a bilayer of H-MoSeTe (Se-Mo-Te from the bottom) on H-MoSeTe (Te-Mo-Se from the bottom) midway between AbA BaB and AbA CbC stacking (sites lettered from the bottom, anions in capitals) was studied in r2SCAN+rVV10 (remark: not checked against measurements), where its energy relative to AbA BaB stacking equals 19.92 meV per unit cell and its interlayer spacing between the facing atomic planes equals 3.303 Å.